Simulation summary

| compound | space group | method | result |
|---|---|---|---|
| Mn$_4$(C$_2$O$_4$)(PO$_4$)$_2$·2H$_2$O | No. 14 | r2SCAN+U+rVV10 | B/G 2.89; longitudinal sound velocity v$_L$ 5.75 km/s; transverse elastic wave velocity v$_t$ 2.80 km/s; mean acoustic wave velocity 3.14 km/s; Debye characteristic temperature 415 K; κ$_L$,min 1.2 W/m·K |
| Cu$_2$SnY$_2$ | No. 71 | r2SCAN | average partial charge on yttrium by Bader partitioning 1.57 e; average partial charge on copper by Bader partitioning -1.03 e; average partial charge on tin by Bader partitioning -1.06 e |